Simulation summary

When the CH2NH2 adsorbate on Ir(111) is calculated with rev-vdW-DF2, the closest C(ads)–Ir(surf) contact is 2.11 angstrom, the closest N(ads)–Ir(surf) contact is 2.13 angstrom, the r(C–H) within the adsorbate is 1.10 angstrom, the r(C–N) within the adsorbate is 1.50 angstrom and the longest N-H bond length in the adsorbate is 1.03 angstrom.